Computed values

At the LDA level, Nb2CuSn (P4/mmm) (remark: doubtful) shows a mean Fermi speed of 5.251 10⁵ m/s.

According to HISS, MgTiIrRh (F-43m) has a minimum optical phonon frequency ω_min at the Γ point (imaginary modes negative) of 205.1 cm-1.

According to PBEsol, TiW3 (Fm-3m) has an average volume per atom of 16 Å³/atom.

At the PBEsol level, GaIn4P2As3 (Imm2) shows a minimum optical phonon frequency ω_min at the Γ point (imaginary modes negative) of 43.01 cm-1.